Task: estimate the MACE-MPA-0 (machine-learned potential) result for ordered Co2Ge0.5Si0.5 [P4/mmm].
Answer: volume 13 Å³ per atom

Q: What does SevenNet-l3i5 (machine-learned potential) give for ordered RhCo2Al0.5Ga2.5 [I4/mmm]?
A: The lowest optical-branch frequency at the BZ center (negative for an imaginary mode) is 85.77 cm^-1.

Q: What does DFT (PBEsol) give for Ge1 Ni1 Sn2 Sr1 [I4mm]?
A: The resistivity–mean free path product in the basal plane is 20.63 10⁻¹⁶ Ω m², the product of resistivity and electron mean free path along the c direction is 21.78 10⁻¹⁶ Ω m², the Poisson's ratio from the Hill-averaged bulk and shear moduli is 0.286, the longitudinal acoustic velocity (polycrystalline average) is 4.159 km/s, the shear sound speed (polycrystalline) is 2.277 km/s and the θ_D from the mean sound velocity is 269.4 K.

Q: What does HSE06 hybrid DFT give for ordered In0.8Al0.2P0.2As0.8 [R3m] (-1% [11-20] uniaxial strain)?
A: The cell length c is 51.91 Å, the density is 5.094 g/cc, the avg. NN distance r_NN is 2.555 Å, the distance from aluminum to the closest atom in its first coordination shell is 2.454 Å, the longest Al–X distance (X = first-shell neighbor) is 2.548 Å and the average lateral strain is 0.260 %.

Task: estimate the DFT (PBEsol) result for Ag2 Mg1 Sn1 [P4/mmm].
Answer: E_form -0.1 eV/atom

Q: What does DFT (PBEsol) give for TlInZnSiTe4 [I222] (+1.5% uniaxial strain along [100])?
A: The computed smallest direct gap is 0.208 eV.

Q: What does DFT (PBEsol) give for Cu1 In1 Pd1 [C2/m]?
A: The bulk resistivity at room temperature is 9 μΩ-cm.

Task: estimate the MACE-MPA-0 (machine-learned potential) result for Rh3Ga [Pm-3m].
Answer: lowest optical-branch frequency at the BZ center (negative for an imaginary mode) 118.5 cm^-1

Q: What does DFT (PBEsol) give for Ag2 Br1 Cs3 [P4/mmm] (using the Cs3Ag2I cell parameters)?
A: The lowest optical-branch frequency at the BZ center (negative for an imaginary mode) is 25.39 cm^-1.

Q: What does r2SCAN0 give for ordered Ga0.5Al0.5As [P3m1] ((0001) in-plane biaxial strain of +1%)?
A: The computed smallest direct gap is 2.320 eV.

Task: estimate the HSE12s result for Ca1 Cu1 La1 Pd1 [Amm2].
Answer: volume 25 Å³ per atom

Q: What does PET-OMat-S (machine-learned potential) give for Cr1 Nb5 [P4/mmm]?
A: The E_form is 0.1 eV/atom.

Q: What does rVV10 give for ordered K2S0.5Se0.5 [C2/m]?
A: The volume is 30 Å³ per atom.

Task: estimate the MS1 result for Hf3C [Immm] (on the lattice of Ti3C).
Answer: computed energy gap 0.0 eV

Q: What does DFT-LDA give for Be1 Cd1 S1 Se1 [Pmm2]?
A: The volume is 20 Å³ per atom.

Q: What does PET-MAD-S 1.6+D3(BJ) (machine-learned potential) give for Be1 Hg7 S1 Se7 [P3m1]?
A: The E_form is -0.3 eV/atom.